Formula, Space group, Case, Method, Calculated direct band gap [eV], experiment
Mo4SeTe7, "Pm, monoclinic", (001)-plane biaxial strain: -2.4%, HSE06@PBE, 1.145, -
yttrium orthoniobate, "P-4m2, tetragonal", -, GGA-PBE, 2.095, YNbO4 (C2/c): band gap 4.1 eV
W2S3Se, -, "atomically thin sheet, uniaxial strain of -1.5% parallel to the shortest primitive vector", HSE06@PBE, 2.424, -
NbTaLi2O6, "R3, rhombohedral", +2.4% [11-20] uniaxial strain, RPBE, 3.416, -
Zr2PbSrO6, "Amm2, orthorhombic", -, HSEsol, 4.543, -
Al2LuYO6, "I-42m, tetragonal", -, GGA-PBEsol, 3.739, -
W2TeO9, "Cmmm, orthorhombic", "+3% shear, axes [001] and [010]", GGA-PBE, 1.389, -
rubidium tetrabromopalladate(II), "P4/mmm, tetragonal", -, HSE06@PBE, 2.744, -